First-principles data

Nd7NiBr12 (R-3)
functional: r2SCAN+rVV10
Ni-site Vzz: 0.05 ×10²¹ V/m²
(Vxx − Vyy)/Vzz at the Ni site: 0.00
absolute value of eQV_zz/h at the nickel nucleus: 0.196 MHz
highest Ni NQR frequency: 0.098 MHz

YAuO (P4/nmm)
functional: DFT-r2SCAN
Y-site Vzz: 3.50 ×10²¹ V/m²
(Vxx − Vyy)/Vzz at the Y site: 0.00
O-site Vzz: 1.11 ×10²¹ V/m²
(Vxx − Vyy)/Vzz at the O site: 0.00
absolute value of eQV_zz/h at the oxygen nucleus: 0.687 MHz
highest O NQR frequency: 0.206 MHz